ordered Hf0.2Ti0.8N (space group Immm) / PET-OMat-S (machine-learned potential) / bulk modulus 262 GPa